Within rev-vdW-DF2, MgAlFe2Ni4C2 (space group I4/mmm) (remark: doubtful: it includes the strain energy of another functional's geometry) is found to have an energy relative to the composition-weighted average of MgFeNi2C and AlFeNi2C in their P4/mmm forms of -8.764 meV/atom.